Simulation summary

crystal & space group & system & method & remark & result \\
\hline
BeCdSeTe & Pmm2 & +1.5% biaxial strain in the (100) plane, other dimensions held & optPBE-vdW & - & energy relative to the unstrained cell 4.008 meV/atom; mean in-plane stress, positive in tension 1.711 GPa \\
TaHfInC & P-6m2 & - & r²SCAN+SOC & - & energy of formation -0.68 eV per atom \\
In4GaAs4Sb & R3m & - & PET-MAD-S 1.6 (machine-learned potential) & without LO-TO splitting & top optical phonon 250 cm⁻¹ \\
tetragonal Ge$_{4}$Ta$_{3}$TiZr$_{4}$ & I-42m, tetragonal & - & LDA & - & density of states within about 0.4 eV of the Fermi level 0.530 states/eV per atom \\
orthorhombic BaCO$_{3}$ & Ama2, orthorhombic & - & DD-r²SCANH & - & calculated band gap 8.03 eV \\
orthorhombic Ba$_{2}$O$_{3}$Sr & Immm, orthorhombic & - & HSE06 & - & volume 19.8 Å³ per atom \\
tetragonal Al$_{3}$CuTi$_{2}$W$_{2}$ & P4mm, tetragonal & - & HSE06 & - & volume 15.2 Å³ per atom \\
orthorhombic AgCd$_{6}$Pt & Amm2, orthorhombic & - & LDA & - & energy of formation -0.12 eV per atom \\
Ni2Co3Pd & P-6m2 & -1% biaxial strain in the (11-20) plane & r²SCAN+rVV10 & - & volume 11.3 Å³ per atom \\
HgPb3S3Se & Pmmm & - & mBEEF & - & volume 26.1 Å³ per atom \\
tetragonal AgCsSi$_{2}$ & P4$_{2}$/mmc, tetragonal & - & PBEsol & - & volume 46.6 Å³ per atom \\
tetragonal CoGe$_{2}$ & I4/mcm, tetragonal & - & HSE12 & - & volume 13.3 Å³ per atom \\